titanite-type CaSi2O5 [C2/c] by vdW-DF3-opt2 -> theoretical E_g (direct) 5.18 eV
ZrS3 [No. 11] by PET-OMat, harmonic, on a structure that the potential relaxed and DFT didn't (remark: without LO-TO splitting) -> highest phonon wavenumber at q = 0 (without LO–TO splitting) 519 cm⁻¹ [expt.: highest zone-centre phonon 527 cm⁻¹ (298 K, Ag mode, Raman)]